Simulation summary

C_O with added H near the a-HfO2/a-InGa3Zn2O8 interface (z = 6.8 Å into amorphous InGa3Zn2O8, with z = 0 at interface 2) was studied in HSE (remark: one site in one model; a metastable level; includes a wider rearrangement of the stack; an unsure charge correction; this method missed its lab check), where its (+4/+3) charge transition level above the VBM of amorphous InGa3Zn2O8 equals 1.81 eV.